an O vacancy in a stack of monoclinic HfO2(010) between TiN(001) electrodes with 7.5 more O per nm², 7.0 Å from the electrode's outer plane at interface 2, in the monoclinic HfO2, at a site bonded to 4 Hf, 9.4×10¹³ per cm² by LAK (remark: one site in one model; only metastable here; not checked against measurements) → defect formation energy at the electrode Fermi level, referenced to O$_{2}$ molecules 6.66 eV, energy of O uptake by the electrode from this site onto an interior N site, the N relocating towards or into the interface (negative when downhill) 6.08 eV, ΔE$_{scav}$ for O from this site into a N vacancy already present in the electrode (< 0 favourable) 1.47 eV, energy to move O from this site to the nearer interface (negative if favorable) 4.40 eV